When the (001) surface of Ta3Nb8 (C2/m) (12.4 Å film) is calculated with GGA-PBEsol, the density of states within about 0.2 eV of the Fermi level is 1.279 states/eV per atom.
We ran HSE on the (11-20) hexagonal Hf4ZnAlN2 surface (P-6m2, no. 187) (8.0 Å film) and found that its density of states within about 0.2 eV of the Fermi level is 0.400 states/eV per atom.
When the (10-10) surface of La3Pd6Zn2Al (P-3m1) (14.7 Å film) is calculated with r²SCAN, the density of states within about 0.2 eV of the Fermi level is 0.531 states/eV per atom.
We ran r2SCAN+SOC on the (110) tetragonal Mg3AgCu2 surface (P4/mmm, no. 123) (8.8 Å film) (remark: doubtful) and found that its density of states within about 0.2 eV of the Fermi level is 0.377 states/eV per atom.
We ran BEEF-vdW on the (001) monoclinic Ti3V2N4 surface (C2/m, no. 12) (18.6 Å film) and found that its density of states within about 0.2 eV of the Fermi level is 0.572 states/eV per atom.
We ran AM05 on rhombohedral Co3PtCu3 (R3m, no. 160) and found that its density of states within about 0.2 eV of the Fermi level is 1.032 states/eV per atom, its spin polarisation near the Fermi level is -68.02 % and its largest spin moment on one atom is 1.716 μB.
When the (11-20) rhombohedral TiCrC surface (R3m, no. 160) (7.4 Å film) is calculated with DFT-LDA, the density of states within about 0.2 eV of the Fermi level is 0.796 states/eV per atom.
When the (110) surface of Pd2NiAu (P4/mmm) (7.9 Å film) is calculated with optB86b-vdW, the density of states within about 0.2 eV of the Fermi level is 1.294 states/eV per atom, the spin polarisation near the Fermi level is -70.06 % and the largest spin moment on one atom is 0.937 μB.
When the (110) tetragonal Ba2SrCa surface (P4mm, no. 99) (13.5 Å film) is calculated with HSE, the density of states within about 0.2 eV of the Fermi level is 1.130 states/eV per atom.
We ran SG4 on the (110) surface of ZrTi2V2N5 (I4/mmm) (8.5 Å film) and found that its density of states within about 0.2 eV of the Fermi level is 0.595 states/eV per atom.
When tetragonal Mn4CoAl5 (P4/mmm, no. 123) is calculated with GGA-PBEsol, the density of states within about 0.2 eV of the Fermi level is 0.467 states/eV per atom, the spin polarisation near the Fermi level is -27.37 %, the shear modulus (Hill average) is 95.82 GPa, the Young's modulus (Hill average) is 237.5 GPa, the elastic constant C11 is 309.6 GPa and the elastic constant C12 is 64.05 GPa.
We ran r²SCAN on orthorhombic LaPtGa2Al (Imm2, no. 44) and found that its density of states within about 0.2 eV of the Fermi level is 0.449 states/eV per atom.
When the (100) surface of Pt4Sn (I4/m) (9.4 Å film) is calculated with HSE, the density of states within about 0.2 eV of the Fermi level is 0.561 states/eV per atom.
When the (111) cubic RhPt3 surface (Pm-3m, no. 221) (9.0 Å film) is calculated with v2-sregTM (remark: doubtful), the density of states within about 0.2 eV of the Fermi level is 1.986 states/eV per atom.
We ran DFT-LDA on trigonal Ti4Nb3Pt2 (P-3m1, no. 164) and found that its density of states within about 0.2 eV of the Fermi level is 0.631 states/eV per atom.
When the (111) cubic Fr2TaCl6 surface (Fm-3m, no. 225) (18.0 Å film) is calculated with r2SCAN+SOC, the density of states within about 0.2 eV of the Fermi level is 1.090 states/eV per atom.
We ran HSE on the (110) surface of Nb2WMo (P4/mmm) (4.5 Å film) (remark: doubtful) and found that its density of states within about 0.2 eV of the Fermi level is 1.150 states/eV per atom.
When Mg2Ga (P-62m) is calculated with vdW-DF2, the density of states within about 0.2 eV of the Fermi level is 0.381 states/eV per atom.
When the (10-11) Y2C electride surface (R-3m, no. 166) (12.2 Å film) is calculated with GGA-PBEsol, the density of states within about 0.2 eV of the Fermi level is 0.987 states/eV per atom.
When the (101) L10 NbIr surface (9.1 Å film) is calculated with rVV10 (remark: doubtful: the cells may differ in a second way, such as a distortion that only some of them made, so their differences needn't come from the stated change), the density of states within about 0.2 eV of the Fermi level is 0.892 states/eV per atom.
When the (001) surface of Ba4PtP (C2/c) (12.7 Å film) is calculated with r2SCAN+SOC, the density of states within about 0.2 eV of the Fermi level is 0.863 states/eV per atom.
We ran HSE on Hf2PdP2 (P63/mmc) and found that its density of states within about 0.2 eV of the Fermi level is 0.149 states/eV per atom.
We ran r²SCAN on hexagonal TiAuAl (P-6m2, no. 187) and found that its density of states within about 0.2 eV of the Fermi level is 0.699 states/eV per atom and its mean Fermi velocity is 3.414 10⁵ m/s.
We ran OFR2 on a two-dimensional structure of monoclinic AgGeSeS2 (C2/m, no. 12) (2 layers) and found that its density of states within about 0.2 eV of the Fermi level is 0.610 states/eV per atom.
We ran r²SCAN on the (110) tetragonal HfZr4Zn surface (P4/mmm, no. 123) (4.4 Å film) and found that its density of states within about 0.2 eV of the Fermi level is 1.268 states/eV per atom.
When the (100) tetragonal CePdAl3 surface (4.3 Å film) is calculated with r²SCAN, the density of states within about 0.2 eV of the Fermi level is 1.607 states/eV per atom.
When the (111) cubic USi3 surface (Pm-3m, no. 221) (11.5 Å film) is calculated with HSE, the density of states within about 0.2 eV of the Fermi level is 0.570 states/eV per atom.
We ran r²SCAN on the (110) orthorhombic Ir2Ni5Ga surface (Fmmm, no. 69) (8.3 Å film) and found that its density of states within about 0.2 eV of the Fermi level is 1.430 states/eV per atom.
When the (110) monoclinic Zr2VN2 surface (C2/m, no. 12) (8.2 Å film) is calculated with DFT-LDA, the density of states within about 0.2 eV of the Fermi level is 0.630 states/eV per atom.
We ran HSE on a (100) film of Mg4PdAl (about 10 Å thick, with In for the outermost Mg) and found that its density of states within about 0.2 eV of the Fermi level is 0.315 states/eV per atom.
We ran HSE on the (0001) rhombohedral Pd3AuSb8 surface (R-3, no. 148) (7.5 Å film) and found that its density of states within about 0.2 eV of the Fermi level is 0.525 states/eV per atom.
When the (110) surface of Pd4Te (P-421c) (11.4 Å film) is calculated with GGA-PBEsol, the density of states within about 0.2 eV of the Fermi level is 0.896 states/eV per atom.